{"formula": "Sn2Sr2BaNa2", "sg": "R-3m, No. 166", "xc": "r²SCAN", "nearest neighbours (Na–Sn) [Å]": 3.20, "nearest neighbours (Sr–Sn) [Å]": 3.48, "nearest neighbours (Na–Ba) [Å]": 3.75}
{"formula": "Au2Pd3V2", "sg": "P-1, No. 2", "xc": "r²SCAN", "nearest neighbours (V–V) [Å]": 2.64, "nearest neighbours (V–Pd) [Å]": 2.69, "nearest neighbours (Pd–Pd) [Å]": 2.71, "nearest neighbours (Pd–Au) [Å]": 2.77}
{"formula": "ZnPtSi", "sg": "Pnma, No. 62", "xc": "r²SCAN", "nearest neighbours (Pt–Si) [Å]": 2.44, "nearest neighbours (Pt–Zn) [Å]": 2.66}
{"formula": "Eu3Ba3NaSi6O20", "sg": "Ama2, No. 40", "xc": "r²SCAN", "nearest neighbours (Si–O) [Å]": 1.58, "nearest neighbours (Eu–O) [Å]": 2.28, "nearest neighbours (Na–O) [Å]": 2.38, "nearest neighbours (Ba–O) [Å]": 2.62}
{"formula": "Co2NiBaF8", "sg": "P-1, No. 2", "xc": "r²SCAN+U", "nearest neighbours (Co–F) [Å]": 1.94, "nearest neighbours (Ni–F) [Å]": 2.00, "nearest neighbours (Ba–F) [Å]": 2.57}
{"formula": "ZrHfCaBaO6", "sg": "F-43m, No. 216", "xc": "r²SCAN", "nearest neighbours (Hf–O) [Å]": 2.07, "nearest neighbours (Zr–O) [Å]": 2.08, "nearest neighbours (Ba–O) [Å]": 2.93, "nearest neighbours (Ca–O) [Å]": 2.93}
{"formula": "Sn3MgSr3", "sg": "C2/m, No. 12", "xc": "r²SCAN", "nearest neighbours (Mg–Sn) [Å]": 2.95, "nearest neighbours (Sn–Sn) [Å]": 2.95, "nearest neighbours (Sr–Sn) [Å]": 3.41}
{"formula": "YSiBr", "sg": "P-3m1, No. 164", "xc": "r²SCAN+rVV10", "nearest neighbours (Si–Si) [Å]": 2.33, "nearest neighbours (Y–Si) [Å]": 2.93, "nearest neighbours (Y–Br) [Å]": 2.94}
{"formula": "fluorobenzoic acid", "sg": "P21/c, No. 14", "xc": "r²SCAN+rVV10", "nearest neighbours (H–O) [Å]": 1.02, "nearest neighbours (C–H) [Å]": 1.08, "nearest neighbours (C–O) [Å]": 1.24, "nearest neighbours (C–F) [Å]": 1.35, "nearest neighbours (C–C) [Å]": 1.38}
{"formula": "In3MgLa", "sg": "I-4m2, No. 119", "xc": "r²SCAN", "nearest neighbours (In–In) [Å]": 2.75, "nearest neighbours (Mg–In) [Å]": 2.90, "nearest neighbours (La–In) [Å]": 3.54}
{"formula": "Ni4La2Ge3Si", "sg": "P-4m2, No. 115", "xc": "r²SCAN", "nearest neighbours (Ni–Ge) [Å]": 2.38, "nearest neighbours (Ni–Si) [Å]": 2.38, "nearest neighbours (La–Ge) [Å]": 3.18}
{"formula": "ZnBiCsSe3", "sg": "P21/m, No. 11", "xc": "r²SCAN+rVV10", "nearest neighbours (Zn–Se) [Å]": 2.44, "nearest neighbours (Bi–Se) [Å]": 2.77, "nearest neighbours (Cs–Se) [Å]": 3.61}
{"formula": "ordered HgI0.5Br0.5", "sg": "I4mm, No. 107", "xc": "r²SCAN+rVV10", "nearest neighbours (Hg–Hg) [Å]": 2.60, "nearest neighbours (Hg–Br) [Å]": 2.61, "nearest neighbours (Hg–I) [Å]": 2.74}
{"formula": "Al4Au3PdCa2", "sg": "P-4m2, No. 115", "xc": "r²SCAN", "nearest neighbours (Au–Al) [Å]": 2.52, "nearest neighbours (Pd–Al) [Å]": 2.53, "nearest neighbours (Ca–Au) [Å]": 3.30}
{"formula": "BaNpMoO6", "sg": "C2", "xc": "r²SCAN+U", "nearest neighbours (Mo–O) [Å]": 1.94, "nearest neighbours (Np–O) [Å]": 2.04, "nearest neighbours (Ba–O) [Å]": 2.70}
{"formula": "BeLi2GeS4", "sg": "I-4, No. 82", "xc": "r²SCAN", "nearest neighbours (Be–S) [Å]": 2.12, "nearest neighbours (Ge–S) [Å]": 2.23, "nearest neighbours (Li–S) [Å]": 2.42}